HSE06 hybrid DFT run on orthorhombic TiV₅ (space group Cmmm, No. 65), (100) facet, slab thickness = 6.4 Å (remark: doubtful: it includes the strain energy of another functional's geometry) finished: surface energy = 2.50 J/m2
GGA-PBEsol run on TiTaSn (space group I4/mmm), (001) surface, 7.3 Å film finished: surface energy = 0.99 J/m2